DFT results

When As on Si's site next to P on C's site in 4H-SiC in P63mc (on the hexagonal site of C and the quasi-cubic site of Si, net spin 1 μB at charge +1 and 0 μB at charge 0) is calculated with HISS (remark: one charge is never the lowest (negative U); the same atoms are lower as another defect), the configuration-coordinate difference ΔQ between the q = +1 and q = 0 equilibrium geometries is 2.29 amu^½ Å and the max. atomic displacement, +1/0 is 0.25 Å.